DFT results

Within PBEsol, neutral B in an interstitial position (B_i) in AlNi7 (space group Fm-3m) (32-atom supercell) (remark: doubtful) is found to have a net spin moment of the cell of 8.227 μB.
Within r2SCAN, substitutional Nb on the Ta site (Nb_Ta) in V2TaSi6 (space group C222) (substituted fraction x = 1/4) is found to have a substitution energy of -0.2 eV.